TiWCr (#107) by r²SCAN with spin–orbit coupling → MAE density 0.37 MJ/m³, MCA energy 0.10 meV per magnetic atom
CoNi2Cu2 (#164) by r²SCAN with spin–orbit coupling → MAE density 0.48 MJ/m³, MCA energy 0.055 meV per magnetic atom, anisotropy field 1.8 T, magnetic hardness parameter κ 1.14, upper bound on (BH)_max 92 kJ/m³